1. AlOs4Ti2Sb (P4/mmm, tetragonal): DFT-r2SCAN ρ 14.14 g/cm3, energy relative to competing phases 40 meV/atom, cohesive energy of the solid 6.51 eV/atom
2. Co2SiO4 (Fd-3m): r2SCAN+U ρ 5.15 g/cm3, energy relative to competing phases 25 meV/atom [experiment: density 5.17 g/cm³ (spinel)]
3. HgTa4Se2 (I4/mmm, tetragonal): r2SCAN+rVV10 mean atomic volume 20.2 Å3/atom
4. SnSr2GeO6 (I4/m, tetragonal): DFT-r2SCAN net magnetic moment μ 0.00 μB per atom
5. GaCsPo2 (C2/c, monoclinic), elements: metals: DFT-r2SCAN energy cost of the most favourable interchange of two atoms of different species 2.68 eV
6. Na7O6P (Pna21, orthorhombic): DFT-r2SCAN enthalpy of formation -1.90 eV/atom
7. (010)-oriented La3BN surface (Pnma, orthorhombic): DFT-r2SCAN work function Φ 2.44 eV
8. WTeSe (P-6m2, hexagonal): the study of doping limits (r2SCAN+rVV10, against HSE06's band edges) n-type pinning energy below the CBM -1.31 eV
9. tin(II) fluoride (SnF2) (Pbcn, orthorhombic): DD-RSH-CAM with spin-orbit coupling calculated bandgap 5.28 eV
10. AlTaSi38C40 (Pmm2, orthorhombic): r2SCAN+rVV10 mean atomic volume 10.4 Å3/atom
11. Sn4InMg2Cu9Te16 (P-4, tetragonal): r2SCAN+rVV10 net magnetic moment μ 0.00 μB per atom
12. MgNb35N18 (Cm), (100) surface: DFT-r2SCAN surface energy γ 2.97 J m-2
13. vanadium dioxide (VO2) (Cmcm, orthorhombic): r2SCAN+U enthalpy of formation -2.44 eV/atom [experiment: VO2 (distorted TiO2 type, P21/c): formation enthalpy -718 kJ/mol, or -2.48 eV/atom]
14. (102)-oriented AgLiB2S4 surface (I-4, tetragonal): DFT-r2SCAN surface energy γ 0.39 J m-2
15. Ti4Au5C3 (Pmmn): DFT-r2SCAN enthalpy of formation -0.58 eV/atom
16. InAl3Sb4 (I-42m): DFT-HSE06 calculated smallest valence-to-conduction band separation at the same k-point 1.72 eV